When TiGaPt10P2 (I4/mmm) is calculated with PBEsol, the formation energy is -0.59 eV atom⁻¹.
When CoPt4Fe3 (I4/mmm) is calculated with PBEsol (remark: not the ground state; doubtful: the cells may be in different spin or electronic states, so their differences needn't come from the stated change), the total magnetic moment per atom is 1.47 μB per atom.
When Zr2Ru3IrSi2Ge (Amm2) is calculated with r²SCAN, the theoretical density is 9.764 g/cc, the mean distance to the closest neighbouring atom is 2.503 Å, the unit-cell parameter a is 3.916 Å, the lattice parameter b is 10.54 Å, the cell parameter along the c axis is 6.648 Å and the mean bond length between the Ir site and its 7 nearest neighbours is 2.664 Å.
When RuCoNi2Al6 (P3m1) is calculated with SevenNet-0 (machine-learned potential), the bulk modulus is 137 GPa.
We ran r²SCAN on InSe (I4/mmm) (-1% biaxial strain in the (110) plane) and found that its calculated VBM–CBM gap is 0.00 eV. Experimentally, unstrained InSe (rhombohedral, R3m) has a band gap of 1.32 eV (indirect).
When ScAu6Zn (C2/m) (ordered, space group P4/mmm) is calculated with r²SCAN, the density of states within about 0.4 eV of the Fermi energy is 0.461 states/eV per atom.
When AgNiIn2 (P3m1) (under 16 GPa pressure) is calculated with LDA, the calculated VBM–CBM gap is 0.00 eV.
When W2Rh2CoAl5 (P1) (ordered, space group P1) is calculated with r2SCAN+rVV10, the density of states within about 0.4 eV of the Fermi energy is 0.414 states/eV per atom.
When Cu2CdSiS4 (Pmn2_1) is calculated with PBEsol, the calculated lowest direct bandgap is 1.058 eV. In the lab, Cu2CdSiS4 (Pmn21) shows a band gap of 2.45 eV (orthorhombic).
When PbB2ZrO6 (R-3) (at 12 GPa) is calculated with PBEsol, the atomic volume is 11.2 Å3/atom.
We ran r²SCAN on BaZnSi (P6_3/mmc) and found that its formation energy is -0.46 eV atom⁻¹.
We ran PBEsol on Lu2AsTe (P6_3/mmc) and found that its atomic volume is 24.2 Å3/atom.
We ran PBEsol on Sc3Ti3FeBiSb (P-62c) and found that its atomic volume is 19.7 Å3/atom.
We ran r²SCAN on L10 NiFe (P4/mmm) (+2.25% uniaxial strain along [110], other dimensions held) and found that its total magnetic moment per atom is 1.78 μB per atom. Experimentally, unstrained Fe0.5Ni0.5 (alloy, Fm-3m) has a saturation moment per atom of 1.56 μB (single crystal, 300 K, disordered, volume magnetization).
When InGaCuO4 (R3m) is calculated with MACE-MPA-0 (machine-learned potential), the formation energy is -1.48 eV atom⁻¹.
We ran r²SCAN on Mg2CdHgTe4 (I-4) ((001) biaxial strain, ε = -1.5%) and found that its atomic volume is 34.1 Å3/atom.
We ran SOGGA on PtNi6Au (P4/mmm) (remark: doubtful: it includes the strain energy of another functional's geometry) and found that its formation energy is 0.00 eV atom⁻¹.
When Hf2W7 (P-3m1) ((0001) biaxial strain, ε = -1%) is calculated with PBEsol, the atomic volume is 16.3 Å3/atom.
When CuCoCl3Br (P1) is calculated with PET-OMat-S (machine-learned potential), the Voigt–Reuss–Hill shear modulus is 4.59 GPa, the Hill-averaged Young's modulus is 11.01 GPa, the highest zone-center phonon frequency of the computed cell is 323.9 cm^-1, the Voigt-Reuss-Hill Poisson ratio ν_VRH is 0.201, the longitudinal acoustic velocity (polycrystalline average) is 2.005 km/s and the transverse elastic wave velocity in the polycrystal is 1.227 km/s.
We ran PBEsol+DMFT on Ba3Mn2O3S4 (P6_3) (in the unit cell of Ba3V2O3S4) and found that its maximum long-time d-shell magnetic moment in the paramagnetic phase is 4.046 μ_B and its largest instantaneous d-electron local moment is 4.173 μ_B.
When Cd2Ge2As3P (C2) is calculated with r²SCAN, the calculated lowest direct bandgap is 0.352 eV.
We ran r²SCAN on HfZrSiGe (P2_1/m) and found that its calculated VBM–CBM gap is 0.00 eV.
We ran PBEsol on NiSnCl6 (R-3) and found that its atomic volume is 21.7 Å3/atom.
When Cs2AgAuS2 (P-6m2) is calculated with PBEsol, the bulk modulus is 39 GPa.